At the r2SCAN+rVV10 level, a surface Ta atom (bonded to H and 10 Ta, and to 2 C of the adsorbate; 0.1 Å above the adsorbate-free surface's top heavy atom) beside reacted ZnEt2 (split into C2H5Zn (on Ta) and C2H5 (on Ta)) on adsorbate-free Ta(110) (coverage 0.81 per nm²) (remark: other products may be lower) shows a length of the Ta–H bond of 2.10 angstrom, a minimum Ta–Ta bond length of 2.86 angstrom, an upper end of the Ta–Ta bond-length range of 3.32 angstrom, a d<sub>min</sub>(Ta_surf–C_ads) of 2.33 angstrom and a longest Ta–C(ads) bond length of 2.58 angstrom.